According to r2SCAN+rVV10, Li2C2O4·10H2O (No. 2) has a magnetic moment per atom of 0.00 μ_B/atom.

At the r2SCAN+rVV10 level, ScAsF8 (No. 2) shows a D_calc of 2.98 g/cc, an energy above the lowest-energy combination of other phases of -4 meV/atom and a crystal binding energy relative to isolated atoms of 4.50 eV per atom.